Formula	Symmetry	Method	Resistivity × MFP, worst axis [×10⁻¹⁶ Ω m²]
orthorhombic Au3Sb	Pnma	r²SCAN	28.0